DFT results

Task: estimate the LAK on r2SCAN geometries result for an In atom (with a share of the trapped electrons; neighbours O at 2.17, 2.23, 2.35 and 2.37 Å; nearest metal Ga at 2.71 Å; 1.99 Å from the defect) at an O vacancy (charge 0; the missing O was bonded to 1 In and 2 Ga; nearest metals Ga at 1.7 Å, In at 2.0 Å, Ga at 2.1 Å, Ga at 3.0 Å and Zn at 3.3 Å) in non-crystalline InGaZnO₄ formed by cooling at 270 kelvin per picosecond (remark: such values missed their lab check, which had only other elements; a learned potential made the glass).
Answer: nuclear quadrupole interaction constant C_Q(¹¹⁵In) 251 MHz and asymmetry η_Q of the quadrupole coupling tensor 0.36